Calculated properties

formula & symmetry & system & method & EA [eV] \\
\hline
GaN & - & (001) film, about 8 Å thick & PW91 & 4.44 \\
Be3ZnO4 & Amm2 & (010) surface, 6.8 Å film & DFT-LDA & 4.33 \\